Simulation summary

CuGaBr4 (copper gallium bromide) (C2/m), under uniaxial strain of -1% in the [010] direction; PBE+D3(BJ); lattice constant b 3.716 Å; lattice constant c 6.498 Å; density 5.091 g/cm³; mean distance to the nearest neighbour 2.562 Å; shortest distance from Cu to its first shell of neighbours 2.636 Å; longest distance from Cu to its first shell of neighbours 2.646 Å
HfTiSi2 (hafnium titanium silicide) (Cmmm); r2SCAN (remark: doubtful); lattice constant b 4.486 Å; lattice constant c 7.584 Å; mean distance from the Hf site to its 12 nearest neighbours 2.884 Å
LiFeH4 (lithium iron hydride) (Cmmm); PBE (remark: doubtful); lattice constant b 6.439 Å
MgPbZr2S6 (magnesium lead zirconium sulfide) (Pmm2), (100) biaxial strain, ε = +1%; PBEsol; lattice constant b 10.06 Å; lattice constant c 6.355 Å
AlPS2Te2 (C2), (001) biaxial strain, ε = +3%; PBE+D3(BJ) (remark: doubtful); lattice constant b 9.770 Å
In2SeS (Pmn21); PBE (remark: doubtful); lattice constant b 4.942 Å
F8GeSn (C2/m); PBE+D3(BJ); lattice constant b 4.021 Å; lattice constant c 7.973 Å; density 4.339 g/cm³; mean distance to the nearest neighbour 1.869 Å; β of the conventional cell 115.6 °
MgSn3O4 (magnesium tin oxide) (Cm), under uniaxial strain of +2.4% in the [001] direction; PBE+D3(BJ); lattice constant b 4.340 Å; lattice constant c 11.78 Å; density 5.686 g/cm³; mean distance to the nearest neighbour 2.102 Å; shortest distance from O to its first shell of neighbours 1.972 Å; longest distance from O to its first shell of neighbours 2.749 Å